First-principles data

We ran HSE06 on silver sulfide (Fm$\bar{3}$m) and found that its calculated bandgap energy is 0.0 eV. Measurements on Ag2S (low-temperature monoclinic, P21/c) find a band gap of 1.0 eV (298 K).
We ran PBEsol on ordered NiGe$_{0.5}$Si$_{0.5}$ (Pmm2) (-1% uniaxial strain along [100]) and found that its electronic DOS in a window of about ±0.2 eV centered on the Fermi energy is 0.319 states/eV per atom and its Fermi velocity averaged over the Fermi surface is 5.741 10⁵ m/s.